Calculated properties

- ZrNi3Zn2 (P-3m1): r2SCAN magnetisation 0.013 T, spin polarisation at Fermi level 2 %
- intermetallic RuAl₆ (Cmcm): r2SCAN electrons per atom (filled shells, Ru 4d) 7.7, band centre from the Fermi level (filled shells, Ru 4d) -3.31 eV, electrons per atom (filled shells, Al 3p) 2.1, band centre from the Fermi level (filled shells, Al 3p) -4.48 eV
- Pd₃AuBi₆Sb₂ (palladium gold bismuth antimonide) (R3̄): r2SCAN+rVV10 states at the Fermi level per eV per atom of its element (Pd 4d) 0.19, states at the Fermi level per eV per atom of its element (Au 5d) 0.096, states at the Fermi level per eV per atom of its element (Bi 6s) 0.045, states at the Fermi level per eV per atom of its element (Bi 6p) 0.45, states at the Fermi level per eV per atom of its element (Sb 5s) 0.043, states at the Fermi level per eV per atom of its element (Sb 5p) 0.35
- C5H11ClN4O (P21): r2SCAN+SOC valence spin splitting 0.00 meV, conduction spin splitting 0.00 meV